With r²SCAN with the gap of HSE06, with independent particles, we obtain for trigonal In₂MoO₆ (P321, trigonal) a film's extinction coefficient k at 248 nm of 1.83 and a film's refractive index n at 248 nm of 2.08.